We ran ωB97X-D3(BJ) on gaseous NbPhF4⁻ (doublet, anion of: tetrafluoro(phenyl)niobium) and found that its centre-to-ligand Nb–C distance is 2.182 Å, its minimum Nb–F distance between central atom and ligand is 1.898 Å, its longest center-to-ligand Nb–F distance is 1.993 Å, its θ<sub>min</sub>(C–Nb–F) is 91 deg, its ∠(C–Nb–F)_max is 111 deg and its θ<sub>min</sub>(F–Nb–F) is 90 deg. When the transition state of the gas-phase ligand exchange NbCp(CO)4 + AlCl3 → NbCl(CO)4 + AlCpCl2 (step 1 of 2 along the singlet reaction coordinate) is calculated with ωB97X-D3(BJ), the Nb–C distance (bond broken in the reaction) is 2.45 Å, the Mayer bond order of the reaction's scissile Nb–C bond is 1.20, the Al–Cl distance (bond broken in the reaction) is 2.15 Å, the Mayer bond order of the reaction's scissile Al–Cl bond is 0.93, the r(Nb–Cl) for the bond made in the reaction is 3.04 Å and the MBO of the Nb–Cl bond that forms in the reaction is 0.30.